- a free-standing (101) film of 8 cation layers cut from polar orthorhombic (Pca21) Hf0.5Zr0.5O2, polar axis c, Hf and Zr in alternate planes, with 3 HF taken up on each face per 37 Å² cell: LDA on r²SCAN+rVV10 geometries (remark: not checked against measurements) ΔE_bulk of the parent phase relative to the m-phase (P21/c) 43.3 meV per cation